First-principles data

We ran r2SCAN+rVV10 on a surface N atom (bonded to 2 Si, and to Si of the adsorbate; 0.1 Å below the adsorbate-free surface's top heavy atom) beside reacted SiCl4 (split into Cl3Si (on N and Si) and Cl (on Si)) on bare β-Si3N4 (0001) surface (coverage 0.67 per nm²) (remark: the surface is metastable, as it has a lower form; other products may be lower) and found that its N-Si bond length (min) is 1.77 Å, its largest bonded N–Si distance is 1.80 Å and its interatomic distance of the N-Si bond (substrate to adsorbate) is 1.71 Å.